DFT results

* (101) face of α-cristobalite SiO₂ carrying 4.9 OCH₃ per nm², etch step (*O)3Si(OCH3) + HF(g) + HF(g) → (*O)2SiF(OCH3) + *OH + HF(g) (HF breaking the Si-O back bond, with a second HF as the proton's relay), in-plane cell area of 1.63 nm²: transition-state theory on rev-vdW-DF2//r²SCAN+rVV10 (remark: r2SCAN+rVV10 missed its lab check on barriers; the products lie above the transition state) base-10 logarithm of the first-order rate constant in s⁻¹ for reaction of the adsorbed reactant at 25 °C -6.8, base-10 logarithm of the first-order rate constant in s⁻¹ for reaction of the adsorbed reactant at 250 °C 0.8, base-10 logarithm of the first-order rate constant in s⁻¹ for reaction of the adsorbed reactant at 600 °C 4.7